r2SCAN run on Nb₄TiC₃ (P6₃/mmc), pressurized to 8 GPa finished: a-axis length = 3.098 angstrom, c-axis lattice parameter = 24.73 angstrom, crystallographic density Dx = 7.358 g/cc, avg. NN distance rNN = 2.279 angstrom, smallest first-neighbour distance of niobium = 2.154 angstrom, distance from niobium to the furthest atom in its first coordination sphere = 2.222 angstrom
r2SCAN0 run on PbS (lead sulphide) (P6₃mc), biaxial ε∥ = -2%, (0001) plane finished: calculated band gap = 1.87 eV [measured: unstrained PbS (NaCl type, Fm-3m): band gap 0.42 eV]
LDA run on SnGe₈C₇ (P3m1) finished: calculated band gap = 0.00 eV
HSE06 run on Al₂Ga₂PAs₃ (F4̄3m) finished: calculated Eg^dir = 2.002 eV
HSE06 run on LuV2 (P6/mmm) finished: V/N = 17.7 Å³ per atom
PBEsol+D3(BJ) run on CdZn₄S₂Se₃ (I4̄m2) finished: lowest zone-centre optic mode frequency (negative when imaginary) = 38.72 cm^-1
SCAN run on PdTaF₆ (Fm3̄m), pressurized to 2 GPa (remark: doubtful: the average over energy may be far from the value at the Fermi level itself, and can even change the other way) finished: electronic density of states near the Fermi level (within about 0.2 eV) = 1.012 states/eV per atom
PET-OMat-S+D3(BJ) (machine-learned potential) run on Mg₂CdZnTe₄ (C2) finished: bulk modulus = 40 GPa